Calculated properties

Task: estimate the HSE result for the (010) Mg2Y3Au3Zn surface (Amm2) (19.5 Å thin film).
Answer: density of electronic states g(E) within roughly 0.2 eV on either side of the Fermi level 0.672 states/eV per atom

Q: What does GGA-PBEsol give for the (100) Mg4LaIr2 surface (P42/mnm) (8.4 Å thin film)?
A: The density of electronic states g(E) within roughly 0.2 eV on either side of the Fermi level is 0.437 states/eV per atom.

Task: estimate the HSE result for a (10-10) thin film of Sc2InN (slab thickness of about 14 Å, surface indexed in the ordered cell).
Answer: density of electronic states g(E) within roughly 0.2 eV on either side of the Fermi level 0.472 states/eV per atom

Q: What does LDA give for the (11-20) TiCoSi4 surface (R-3m) (9.0 Å thin film)?
A: The density of electronic states g(E) within roughly 0.2 eV on either side of the Fermi level is 0.544 states/eV per atom.

Task: estimate the r²SCAN result for the (001) Ir2O2F3 surface (C2/c) (10.8 Å thin film).
Answer: density of electronic states g(E) within roughly 0.2 eV on either side of the Fermi level 0.427 states/eV per atom

Q: What does HSE12s give for a (001) film of LuSn2 (about 8 Å thick)?
A: The density of electronic states g(E) within roughly 0.2 eV on either side of the Fermi level is 0.420 states/eV per atom.

Q: What does r2SCAN+SOC give for the (11-20) SrGa5 surface (P6/mmm) (9.1 Å thin film) (remark: doubtful)?
A: The density of electronic states g(E) within roughly 0.2 eV on either side of the Fermi level is 0.472 states/eV per atom.

Task: estimate the N12 result for the (101) PtAu5Ag4 surface (P4/mmm) (11.3 Å thin film) (remark: doubtful).
Answer: density of electronic states g(E) within roughly 0.2 eV on either side of the Fermi level 0.419 states/eV per atom

Task: estimate the LDA result for the (311) L12 TiPd3 surface (4.7 Å thin film).
Answer: density of electronic states g(E) within roughly 0.2 eV on either side of the Fermi level 0.601 states/eV per atom

Task: estimate the GGA-PBEsol result for the (100) Fe2Co5Si surface (Pbam) (7.2 Å thin film).
Answer: density of electronic states g(E) within roughly 0.2 eV on either side of the Fermi level 0.944 states/eV per atom, spin polarization around the Fermi energy -39.31 % and highest spin moment of any atom 2.943 Bohr magnetons

Q: What does r²SCAN give for the (100) Mn2CrCGe surface (I4/mcm) (10.4 Å thin film)?
A: The density of electronic states g(E) within roughly 0.2 eV on either side of the Fermi level is 0.510 states/eV per atom, the spin polarization around the Fermi energy is -16.21 % and the highest spin moment of any atom is 3.325 Bohr magnetons.

Task: estimate the r²SCAN result for the (110) ordered Ag2Te0.5Se2.5 surface (I4/m) (18.5 Å thin film).
Answer: density of electronic states g(E) within roughly 0.2 eV on either side of the Fermi level 0.488 states/eV per atom